Simulation summary

- MgAl2SnO6 in R3: HSE06 formation energy -2.65 eV/atom
- tetragonal Sr2IrN2 in I4/mmm: r2SCAN+SOC formation energy -0.72 eV/atom
- hexagonal SrRhAs in P63/mmc: GGA-PBEsol formation energy -0.79 eV/atom
- TlCdSbCl6 in P312: HSE06 formation energy -1.04 eV/atom